Relaxed structures from a DFT study of H on N's site at the threading edge (a-type) dislocation in AlN (P63mc)

They can include metastable forms and reference structures, such as a clean host or a free molecule. Learned potentials proposed many of the starting structures, and made any amorphous part.

The defect in the perfect supercell (Al336HN335, charge -1, net moment 1 μB), relaxed in r2SCAN:
672
Lattice="17.088 -18.8346 0 20.1949 18.8346 0 0 0 9.9566" pbc="T T T"
Al 17.187 -17.014 0.005
Al 3.031 1.728 0.033
H 2.878 0.136 0.394
N 17.053 -17.02 1.924
N 15.528 -14.338 1.889
N 18.636 -14.338 1.892
N 21.752 -14.332 1.884
N 10.871 -11.657 1.886
N 13.976 -11.653 1.887
N 17.083 -11.651 1.888
N 20.193 -11.652 1.889
N 23.303 -11.651 1.886
N 9.318 -8.967 1.883
N 12.424 -8.964 1.885
N 15.531 -8.964 1.887
N 18.639 -8.964 1.888
N 21.747 -8.964 1.887
N 24.855 -8.964 1.886
N 7.764 -6.277 1.878
N 10.87 -6.275 1.882
N 13.977 -6.275 1.885
N 17.085 -6.275 1.887
N 20.193 -6.275 1.887
N 23.3 -6.275 1.887
N 26.408 -6.275 1.886
N 29.514 -6.276 1.885
N 6.208 -3.586 1.87
N 9.316 -3.585 1.879
N 12.423 -3.585 1.883
N 15.531 -3.586 1.885
N 18.639 -3.586 1.887
N 21.746 -3.586 1.887
N 24.854 -3.586 1.887
N 27.961 -3.586 1.886
N 31.067 -3.586 1.884
N 1.51 -0.909 1.879
N 4.654 -0.887 1.875
N 7.763 -0.892 1.874
N 10.87 -0.894 1.881
N 13.978 -0.896 1.884
N 17.085 -0.896 1.885
N 20.193 -0.896 1.886
N 23.3 -0.896 1.886
N 26.408 -0.896 1.886
N 29.514 -0.896 1.885
N 32.617 -0.895 1.884
N 35.714 -0.893 1.875
N 6.222 1.803 1.876
N 9.324 1.799 1.88
N 12.428 1.796 1.883
N 15.533 1.794 1.885
N 18.64 1.793 1.885
N 21.747 1.793 1.886
N 24.854 1.793 1.886
N 27.961 1.794 1.886
N 31.067 1.795 1.886
N 34.168 1.798 1.886
N 7.77 4.493 1.884
N 10.875 4.489 1.883
N 13.98 4.486 1.884
N 17.086 4.484 1.884
N 20.193 4.482 1.884
N 23.301 4.482 1.884
N 26.408 4.483 1.885
N 29.514 4.485 1.886
N 32.62 4.488 1.888
N 9.322 7.181 1.885
N 12.427 7.178 1.884
N 15.533 7.175 1.884
N 18.639 7.172 1.883
N 21.747 7.171 1.882
N 24.854 7.172 1.883
N 27.961 7.174 1.884
N 10.874 9.869 1.885
N 13.98 9.867 1.884
N 17.086 9.864 1.882
N 20.192 9.86 1.879
N 23.3 9.86 1.879
N 26.408 9.862 1.88
N 21.745 12.548 1.873
N 24.853 12.549 1.874
N 15.532 12.557 1.882
N 18.637 12.552 1.877
N 17.084 15.247 1.879
N 20.186 15.237 1.866
N 23.297 15.237 1.862
N 3.135 1.848 1.959
Al 3.089 -1.785 2.435
Al 1.556 0.911 2.428
Al 13.984 -15.247 2.477
Al 17.084 -15.239 2.487
Al 20.197 -15.222 2.494
Al 12.427 -12.555 2.476
Al 15.532 -12.552 2.477
Al 18.638 -12.553 2.476
Al 21.748 -12.551 2.475
Al 10.871 -9.863 2.474
Al 13.978 -9.862 2.476
Al 17.085 -9.864 2.477
Al 20.192 -9.864 2.477
Al 23.3 -9.863 2.476
Al 26.407 -9.863 2.475
Al 9.315 -7.171 2.47
Al 12.422 -7.171 2.473
Al 15.53 -7.173 2.475
Al 18.638 -7.174 2.477
Al 21.746 -7.174 2.476
Al 24.854 -7.173 2.476
Al 27.962 -7.173 2.475
Al 4.655 -4.482 2.455
Al 7.756 -4.478 2.464
Al 10.866 -4.48 2.47
Al 13.975 -4.482 2.474
Al 17.084 -4.483 2.475
Al 20.192 -4.483 2.476
Al 23.3 -4.483 2.476
Al 26.409 -4.483 2.475
Al 29.517 -4.482 2.474
Al 6.198 -1.786 2.451
Al 9.309 -1.788 2.466
Al 12.42 -1.791 2.471
Al 15.529 -1.792 2.474
Al 18.638 -1.793 2.475
Al 21.747 -1.793 2.476
Al 24.855 -1.793 2.476
Al 27.963 -1.792 2.475
Al 31.071 -1.792 2.474
Al 34.176 -1.791 2.469
Al 4.66 0.908 2.474
Al 7.763 0.901 2.463
Al 10.869 0.899 2.47
Al 13.977 0.898 2.473
Al 17.085 0.897 2.474
Al 20.193 0.897 2.475
Al 23.301 0.897 2.475
Al 26.41 0.898 2.475
Al 29.518 0.898 2.475
Al 32.625 0.899 2.474
Al 35.723 0.898 2.478
Al 6.208 3.592 2.468
Al 9.317 3.59 2.471
Al 12.424 3.589 2.473
Al 15.532 3.588 2.474
Al 18.639 3.587 2.474
Al 21.747 3.587 2.474
Al 24.855 3.587 2.474
Al 27.963 3.588 2.475
Al 31.071 3.588 2.476
Al 7.765 6.282 2.474
Al 10.872 6.28 2.474
Al 13.979 6.279 2.473
Al 17.086 6.278 2.473
Al 20.193 6.278 2.472
Al 23.301 6.278 2.472
Al 26.409 6.278 2.473
Al 29.516 6.279 2.474
Al 12.426 8.971 2.474
Al 15.533 8.97 2.472
Al 18.639 8.968 2.471
Al 21.747 8.968 2.469
Al 24.854 8.968 2.47
Al 27.961 8.969 2.471
Al 13.981 11.662 2.473
Al 17.087 11.66 2.47
Al 20.193 11.659 2.466
Al 23.299 11.659 2.464
Al 26.406 11.66 2.467
Al 18.641 14.35 2.463
Al 15.536 14.353 2.471
Al 21.743 14.351 2.454
Al 20.177 17.037 2.451
N 3.11 -1.805 4.333
N 1.548 0.893 4.344
N 20.171 17.026 4.347
N 13.979 -15.246 4.377
N 17.087 -15.238 4.385
N 20.192 -15.226 4.391
N 12.425 -12.554 4.376
N 15.531 -12.551 4.378
N 18.638 -12.547 4.377
N 21.748 -12.548 4.377
N 10.872 -9.864 4.374
N 13.978 -9.862 4.376
N 17.085 -9.86 4.377
N 20.193 -9.86 4.377
N 23.301 -9.86 4.376
N 26.408 -9.861 4.375
N 9.318 -7.174 4.37
N 12.424 -7.172 4.373
N 15.531 -7.171 4.375
N 18.639 -7.171 4.377
N 21.747 -7.171 4.377
N 24.854 -7.171 4.376
N 27.961 -7.172 4.375
N 4.662 -4.492 4.354
N 7.764 -4.484 4.365
N 10.87 -4.482 4.37
N 13.977 -4.482 4.374
N 17.085 -4.482 4.375
N 20.192 -4.482 4.376
N 23.3 -4.482 4.376
N 26.408 -4.482 4.375
N 29.514 -4.483 4.374
N 6.213 -1.795 4.355
N 9.317 -1.791 4.367
N 12.424 -1.791 4.372
N 15.531 -1.792 4.374
N 18.639 -1.792 4.375
N 21.747 -1.792 4.376
N 24.854 -1.792 4.376
N 27.961 -1.792 4.375
N 31.067 -1.793 4.374
N 34.169 -1.796 4.37
N 4.667 0.898 4.373
N 7.77 0.9 4.363
N 10.874 0.899 4.37
N 13.979 0.898 4.373
N 17.086 0.897 4.374
N 20.193 0.897 4.375
N 23.301 0.897 4.375
N 26.408 0.897 4.375
N 29.515 0.898 4.375
N 32.621 0.898 4.376
N 35.721 0.892 4.379
N 6.213 3.597 4.368
N 9.321 3.592 4.371
N 12.427 3.59 4.373
N 15.533 3.588 4.373
N 18.64 3.587 4.374
N 21.747 3.586 4.374
N 24.854 3.587 4.374
N 27.962 3.587 4.375
N 31.068 3.588 4.376
N 7.767 6.285 4.374
N 10.873 6.281 4.373
N 13.979 6.279 4.373
N 17.086 6.277 4.373
N 20.193 6.276 4.372
N 23.3 6.276 4.372
N 26.408 6.277 4.373
N 29.515 6.278 4.374
N 12.426 8.971 4.374
N 15.532 8.968 4.372
N 18.638 8.966 4.37
N 21.746 8.965 4.369
N 24.854 8.965 4.369
N 27.961 8.967 4.371
N 13.979 11.66 4.373
N 17.084 11.656 4.37
N 20.19 11.654 4.365
N 23.299 11.654 4.363
N 26.408 11.655 4.366
N 15.531 14.349 4.371
N 18.635 14.344 4.364
N 21.74 14.342 4.353
Al 17.096 -17.048 4.949
Al 1.546 -0.909 4.895
Al 4.652 -0.897 4.94
Al 3.095 1.792 4.937
Al 23.298 15.244 4.932
Al 15.535 -14.35 4.968
Al 18.64 -14.345 4.975
Al 21.745 -14.348 4.971
Al 10.874 -11.658 4.964
Al 13.98 -11.658 4.966
Al 17.087 -11.658 4.968
Al 20.192 -11.659 4.967
Al 23.299 -11.658 4.965
Al 9.318 -8.966 4.961
Al 12.424 -8.966 4.964
Al 15.532 -8.967 4.966
Al 18.639 -8.968 4.966
Al 21.746 -8.968 4.966
Al 24.853 -8.967 4.965
Al 7.762 -6.274 4.957
Al 10.869 -6.275 4.961
Al 13.976 -6.276 4.963
Al 17.084 -6.277 4.965
Al 20.192 -6.277 4.966
Al 23.3 -6.277 4.965
Al 26.408 -6.277 4.965
Al 29.516 -6.276 4.963
Al 6.206 -3.581 4.951
Al 9.312 -3.583 4.957
Al 12.421 -3.585 4.961
Al 15.529 -3.586 4.964
Al 18.638 -3.587 4.965
Al 21.746 -3.587 4.965
Al 24.854 -3.586 4.965
Al 27.963 -3.586 4.964
Al 31.071 -3.585 4.962
Al 7.755 -0.894 4.954
Al 10.865 -0.895 4.959
Al 13.975 -0.896 4.962
Al 17.084 -0.896 4.964
Al 20.192 -0.897 4.965
Al 23.301 -0.896 4.965
Al 26.409 -0.896 4.965
Al 29.518 -0.896 4.964
Al 32.625 -0.895 4.963
Al 35.73 -0.899 4.96
Al 6.211 1.798 4.953
Al 9.315 1.795 4.958
Al 12.423 1.795 4.961
Al 15.531 1.794 4.963
Al 18.639 1.794 4.964
Al 21.747 1.794 4.964
Al 24.856 1.794 4.964
Al 27.964 1.794 4.965
Al 31.073 1.794 4.965
Al 34.182 1.792 4.97
Al 7.762 4.486 4.96
Al 10.87 4.486 4.962
Al 13.978 4.485 4.962
Al 17.085 4.484 4.963
Al 20.193 4.484 4.963
Al 23.301 4.484 4.963
Al 26.409 4.484 4.963
Al 29.517 4.484 4.964
Al 32.625 4.484 4.965
Al 9.318 7.177 4.963
Al 12.425 7.177 4.963
Al 15.532 7.176 4.962
Al 18.64 7.174 4.961
Al 21.747 7.174 4.961
Al 24.855 7.175 4.961
Al 27.962 7.175 4.962
Al 10.873 9.868 4.964
Al 13.98 9.867 4.962
Al 17.086 9.866 4.96
Al 20.193 9.865 4.958
Al 23.3 9.865 4.957
Al 26.407 9.866 4.958
Al 15.535 12.558 4.96
Al 18.64 12.556 4.957
Al 21.746 12.556 4.95
Al 24.853 12.557 4.951
Al 17.089 15.248 4.958
Al 20.192 15.247 4.951
N 1.549 -0.955 6.767
N 4.653 -0.896 6.834
N 3.091 1.786 6.84
N 6.22 1.805 6.842
N 21.745 12.545 6.849
N 24.855 12.546 6.85
N 23.302 15.219 6.822
N 17.1 -17.048 6.853
N 21.746 -14.35 6.867
N 15.532 -14.348 6.864
N 18.64 -14.347 6.869
N 10.873 -11.658 6.864
N 13.979 -11.656 6.865
N 17.087 -11.657 6.868
N 20.193 -11.657 6.867
N 23.299 -11.657 6.865
N 9.319 -8.967 6.861
N 12.425 -8.966 6.864
N 15.532 -8.966 6.865
N 18.639 -8.966 6.866
N 21.746 -8.966 6.866
N 24.853 -8.966 6.865
N 7.764 -6.276 6.857
N 10.871 -6.275 6.861
N 13.978 -6.275 6.864
N 17.085 -6.276 6.865
N 20.193 -6.276 6.866
N 23.3 -6.276 6.865
N 26.407 -6.276 6.864
N 29.515 -6.276 6.863
N 6.208 -3.584 6.852
N 9.316 -3.584 6.857
N 12.423 -3.585 6.861
N 15.531 -3.586 6.864
N 18.639 -3.586 6.865
N 21.746 -3.586 6.865
N 24.854 -3.586 6.865
N 27.961 -3.586 6.864
N 31.068 -3.586 6.862
N 7.759 -0.894 6.855
N 10.869 -0.895 6.86
N 13.977 -0.896 6.862
N 17.085 -0.896 6.864
N 20.193 -0.897 6.865
N 23.301 -0.897 6.865
N 26.408 -0.896 6.865
N 29.516 -0.896 6.864
N 32.624 -0.896 6.863
N 35.732 -0.898 6.86
N 9.321 1.798 6.857
N 12.426 1.796 6.861
N 15.533 1.794 6.863
N 18.64 1.793 6.864
N 21.747 1.793 6.864
N 24.855 1.793 6.864
N 27.963 1.793 6.865
N 31.072 1.794 6.866
N 34.184 1.794 6.87
N 7.768 4.491 6.86
N 10.874 4.488 6.861
N 13.98 4.486 6.862
N 17.086 4.484 6.863
N 20.193 4.482 6.863
N 23.301 4.482 6.863
N 26.408 4.483 6.863
N 29.516 4.484 6.864
N 32.622 4.486 6.865
N 9.321 7.18 6.863
N 12.427 7.178 6.863
N 15.533 7.175 6.862
N 18.639 7.172 6.861
N 21.747 7.171 6.86
N 24.854 7.171 6.861
N 27.962 7.173 6.862
N 10.873 9.869 6.864
N 13.98 9.867 6.862
N 17.086 9.864 6.86
N 20.192 9.86 6.857
N 23.3 9.859 6.856
N 26.408 9.861 6.858
N 15.533 12.557 6.861
N 18.638 12.552 6.857
N 17.087 15.247 6.858
N 20.19 15.236 6.851
Al 9.315 -7.171 7.449
Al 4.656 -4.488 7.436
Al 7.757 -4.477 7.445
Al 10.865 -4.48 7.449
Al 3.101 -1.814 7.409
Al 9.307 -1.788 7.447
Al 1.555 0.819 7.448
Al 4.652 0.906 7.433
Al 7.757 0.902 7.445
Al 10.868 0.899 7.449
Al 9.316 3.59 7.449
Al 18.639 8.968 7.449
Al 21.747 8.968 7.447
Al 24.854 8.968 7.448
Al 27.961 8.969 7.45
Al 17.088 11.661 7.449
Al 20.193 11.658 7.444
Al 23.3 11.657 7.442
Al 26.407 11.658 7.445
Al 21.749 14.346 7.433
Al 15.538 14.354 7.45
Al 18.644 14.351 7.446
Al 20.209 17.04 7.438
Al 17.093 -15.256 7.452
Al 20.187 -15.269 7.458
Al 13.986 -15.248 7.457
Al 12.428 -12.556 7.454
Al 15.535 -12.559 7.457
Al 18.641 -12.563 7.462
Al 21.743 -12.563 7.457
Al 10.872 -9.864 7.452
Al 13.979 -9.865 7.454
Al 17.086 -9.867 7.456
Al 20.192 -9.868 7.456
Al 23.299 -9.866 7.455
Al 26.407 -9.864 7.453
Al 12.423 -7.172 7.452
Al 15.531 -7.174 7.454
Al 18.638 -7.175 7.455
Al 21.746 -7.175 7.455
Al 24.853 -7.174 7.454
Al 27.962 -7.173 7.453
Al 13.975 -4.482 7.452
Al 17.084 -4.483 7.454
Al 20.192 -4.484 7.454
Al 23.3 -4.484 7.454
Al 26.409 -4.483 7.454
Al 29.518 -4.482 7.452
Al 6.192 -1.783 7.453
Al 12.419 -1.791 7.45
Al 15.529 -1.792 7.452
Al 18.638 -1.793 7.454
Al 21.747 -1.793 7.454
Al 24.855 -1.793 7.454
Al 27.965 -1.792 7.454
Al 31.075 -1.791 7.452
Al 34.186 -1.79 7.451
Al 13.976 0.898 7.451
Al 17.085 0.897 7.453
Al 20.193 0.897 7.453
Al 23.302 0.897 7.454
Al 26.411 0.897 7.454
Al 29.521 0.898 7.454
Al 32.634 0.898 7.455
Al 35.754 0.898 7.461
Al 6.211 3.587 7.451
Al 12.424 3.589 7.451
Al 15.531 3.588 7.452
Al 18.639 3.587 7.452
Al 21.747 3.587 7.452
Al 24.856 3.587 7.453
Al 27.964 3.588 7.453
Al 31.073 3.588 7.454
Al 7.764 6.279 7.452
Al 10.871 6.28 7.452
Al 13.979 6.279 7.452
Al 17.086 6.278 7.451
Al 20.193 6.277 7.451
Al 23.301 6.277 7.451
Al 26.409 6.278 7.451
Al 29.516 6.278 7.453
Al 12.426 8.971 7.452
Al 15.533 8.97 7.451
Al 13.981 11.662 7.451
N 17.07 -15.216 9.343
N 9.316 -7.172 9.349
N 4.667 -4.51 9.335
N 7.758 -4.478 9.345
N 10.867 -4.48 9.349
N 3.12 -1.89 9.278
N 6.181 -1.772 9.349
N 9.309 -1.788 9.347
N 34.188 -1.785 9.349
N 7.775 0.906 9.344
N 10.875 0.9 9.348
N 4.696 0.957 9.299
N 6.225 3.607 9.349
N 9.324 3.594 9.349
N 18.638 8.965 9.349
N 21.746 8.963 9.347
N 24.855 8.964 9.348
N 27.962 8.966 9.35
N 23.3 11.649 9.342
N 17.087 11.66 9.348
N 20.189 11.65 9.344
N 26.411 11.65 9.344
N 21.742 14.327 9.333
N 15.537 14.354 9.35
N 18.644 14.353 9.344
N 20.222 17.058 9.338
N 20.194 -15.266 9.351
N 13.977 -15.242 9.355
N 12.424 -12.553 9.354
N 18.641 -12.559 9.36
N 21.746 -12.556 9.355
N 15.527 -12.546 9.355
N 10.871 -9.863 9.352
N 13.976 -9.86 9.354
N 17.086 -9.863 9.355
N 20.193 -9.863 9.356
N 23.3 -9.862 9.354
N 26.409 -9.86 9.353
N 12.423 -7.171 9.352
N 15.531 -7.172 9.354
N 18.639 -7.172 9.355
N 21.746 -7.172 9.355
N 24.854 -7.172 9.354
N 27.962 -7.171 9.353
N 13.976 -4.481 9.352
N 17.085 -4.482 9.354
N 20.193 -4.482 9.354
N 23.3 -4.482 9.354
N 26.408 -4.482 9.354
N 29.516 -4.481 9.352
N 12.422 -1.791 9.35
N 15.531 -1.792 9.352
N 18.639 -1.792 9.354
N 21.747 -1.793 9.354
N 24.855 -1.792 9.354
N 27.963 -1.792 9.353
N 31.073 -1.79 9.352
N 13.98 0.898 9.351
N 17.086 0.897 9.352
N 20.193 0.897 9.353
N 23.301 0.897 9.353
N 26.41 0.897 9.354
N 29.52 0.898 9.354
N 32.635 0.901 9.354
N 35.77 0.917 9.36
N 12.428 3.59 9.351
N 15.533 3.588 9.352
N 18.64 3.587 9.352
N 21.747 3.586 9.352
N 24.855 3.586 9.352
N 27.962 3.587 9.353
N 31.068 3.588 9.354
N 7.77 6.288 9.352
N 10.875 6.283 9.352
N 13.98 6.28 9.351
N 17.086 6.277 9.351
N 20.193 6.275 9.351
N 23.3 6.275 9.351
N 26.408 6.276 9.351
N 29.515 6.277 9.352
N 12.427 8.972 9.352
N 15.533 8.969 9.351
N 13.981 11.662 9.351
Al 18.645 -14.377 9.945
Al 21.739 -14.366 9.939
Al 15.532 -14.344 9.945
Al 10.873 -11.658 9.942
Al 13.979 -11.655 9.944
Al 17.089 -11.664 9.944
Al 20.192 -11.665 9.945
Al 23.297 -11.662 9.942
Al 9.317 -8.965 9.939
Al 12.424 -8.965 9.942
Al 15.532 -8.968 9.943
Al 18.639 -8.97 9.944
Al 21.745 -8.97 9.944
Al 24.853 -8.968 9.943
Al 7.76 -6.27 9.934
Al 10.867 -6.273 9.939
Al 13.976 -6.276 9.941
Al 17.084 -6.277 9.943
Al 20.192 -6.278 9.944
Al 23.3 -6.278 9.943
Al 26.408 -6.276 9.943
Al 29.517 -6.275 9.941
Al 6.193 -3.567 9.924
Al 9.308 -3.58 9.935
Al 12.419 -3.584 9.939
Al 15.529 -3.586 9.942
Al 18.638 -3.587 9.943
Al 21.746 -3.587 9.943
Al 24.855 -3.586 9.943
Al 27.964 -3.586 9.942
Al 31.074 -3.584 9.94
Al 7.739 -0.888 9.929
Al 10.861 -0.894 9.937
Al 13.974 -0.896 9.94
Al 17.084 -0.896 9.942
Al 20.192 -0.897 9.943
Al 23.301 -0.897 9.943
Al 26.411 -0.896 9.943
Al 29.521 -0.895 9.942
Al 32.636 -0.893 9.94
Al 35.762 -0.881 9.932
Al 1.644 -0.825 9.877
Al 4.563 -0.834 9.92
Al 6.213 1.808 9.927
Al 9.318 1.797 9.936
Al 12.424 1.795 9.939
Al 15.531 1.794 9.941
Al 18.639 1.793 9.942
Al 21.747 1.793 9.942
Al 24.856 1.793 9.942
Al 27.967 1.794 9.942
Al 31.08 1.794 9.942
Al 34.204 1.797 9.943
Al 7.767 4.491 9.94
Al 10.872 4.487 9.94
Al 13.979 4.486 9.941
Al 17.086 4.484 9.941
Al 20.193 4.484 9.941
Al 23.301 4.483 9.941
Al 26.41 4.484 9.942
Al 29.518 4.484 9.942
Al 32.624 4.485 9.944
Al 9.319 7.179 9.942
Al 12.426 7.178 9.941
Al 15.533 7.176 9.94
Al 18.639 7.174 9.94
Al 21.747 7.173 9.939
Al 24.855 7.173 9.939
Al 27.962 7.174 9.94
Al 10.873 9.869 9.942
Al 13.981 9.869 9.94
Al 17.087 9.868 9.938
Al 20.192 9.863 9.936
Al 23.3 9.863 9.935
Al 26.409 9.863 9.937
Al 21.744 12.549 9.93
Al 24.856 12.548 9.931
Al 15.537 12.561 9.939
Al 18.644 12.562 9.934
Al 23.302 15.219 9.915
Al 17.097 15.256 9.936
Al 20.21 15.263 9.924
